Computed values

Sr<sub>5</sub>Cr<sub>3</sub>O<sub>12</sub>F (P6<sub>3</sub>, no. 173) by r2SCAN+U -> conduction-band density-of-states effective mass 6.8 m_0, CB effective density of states at 300 K 4.4e+20 cm^-3, gap to the next-higher conduction band in the same spin channel 0.00 eV, spin splitting between the conduction band edges 0.86 eV, effective mass of a hole (m*<sub>h</sub>) 34 m_0, m<sub>dh</sub>* 11 m_0
SrTiIr (P4/nmm, no. 129) by r2SCAN -> average volume of strontium atoms by Bader partitioning 24.3 Å3, average volume of titanium atoms by Bader partitioning 11.0 Å3, average volume of iridium atoms by Bader partitioning 42.2 Å3
YThOsGa (Amm2, no. 38) by r2SCAN -> mean Bader effective charge Q<sub>B</sub> of Y 1.59 e, mean Bader effective charge Q<sub>B</sub> of Th 1.39 e, mean Bader effective charge Q<sub>B</sub> of Os -1.92 e, mean Bader effective charge Q<sub>B</sub> of Ga -1.06 e
LiCd<sub>2</sub>GaSe<sub>4</sub> (I-4, no. 82) by r2SCAN+rVV10 shifted to the HSE06 gap -> n(E ⊥ c) at 589 nm 2.62, c-axis refractive index at 589 nm 2.60
LaPtAgAl<sub>2</sub> (P4/nmm, no. 129) by r2SCAN (remark: metallic, and in good metals electrons carry most of the heat) -> electronic thermal conductivity from the Wiedemann–Franz law at 300 K 21 W/m·K, B/G 3.32, compressional wave velocity 4.20 km s⁻¹, transverse sound velocity 1.95 km s⁻¹, mean sound velocity v<sub>m</sub> 2.19 km s⁻¹, θ<sub>D</sub> 239 K, κ<sub>L</sub>,min 0.60 W/m·K
Sr6S5 (C2/m) by r2SCAN+rVV10 shifted to the HSE06 gap -> long-wavelength index of refraction 2.43, electronic dielectric constant 5.89, n(589 nm) 2.16, long-wavelength refractive-index anisotropy 0.013, 589 nm birefringence 0.449, direct optical absorption onset E<sub>onset</sub> at 1 μm⁻¹ 0.92 eV
Ba<sub>2</sub>OBrF (P3m1, no. 156) by HSE06 -> computed band gap 4.58 eV
Rb<sub>3</sub>NpSb<sub>3</sub>Se<sub>8</sub> (R-3m, no. 166) by r2SCAN+rVV10 -> energy offset ΔE to the next same-spin valence band 0.17 eV
LaPdSn3 (Cmmm), 119Sn Mössbauer spectrum by r2SCAN -> mean isomer shift δ with respect to CaSnO<sub>3</sub> or SnO<sub>2</sub> 1.93 mm/s
SnIrO<sub>4</sub> (Cmmm, no. 65) by r2SCAN -> ρλ figure of merit along the worst transport axis 217 ×10⁻¹⁶ Ω m²
Sc2Rh5P2 (P4/mmm) by r2SCAN -> absorptive part of the interband relative permittivity at 3 eV 14, absorptive part of the interband relative permittivity at 5 eV 9.2
TlCu<sub>2</sub>AlTe<sub>4</sub> (I-42m, no. 121) by r2SCAN+rVV10 -> volume 28.9 Å^3/atom
Ba<sub>5</sub>Sr<sub>7</sub> (Pmm2, no. 25) by r2SCAN -> volume 61.6 Å^3/atom
Rh<sub>2</sub>GeSi (Pmn2<sub>1</sub>, no. 31) by r2SCAN -> unscreened Drude plasma frequency ħω_p 2.95 eV, unscreened plasma energy (minimum over polarisation directions) 1.51 eV, position of the lowest plasmon resonance 20.75 eV, solar absorptance at zero transmittance 54 %, luminous transmittance of a 10 nm thick film 20 %, width of the hyperbolic region 0.38 eV
VFeZn (I4mm) by r2SCAN -> ε′(633 nm) 7.9, ε<sub>2</sub> at 633 nm 27
Rb<sub>3</sub>NpPu<sub>2</sub>S<sub>6</sub> (C2/m, no. 12) by r2SCAN+rVV10 -> computed band gap 0.53 eV